DFT results

Within ωB97M-V with measured sublimation enthalpies, the reaction W((CH3)3CN)2(N(CH3)2)2(g) + 2 AlH3(N(CH3)3)(g) → W(s) + 2 AlH3(g) + 6 CH3NCH2(g) + 3 C2H6(g) (remark: this method missed its lab check) is found to have a reaction enthalpy at 298 K of 7.10 eV.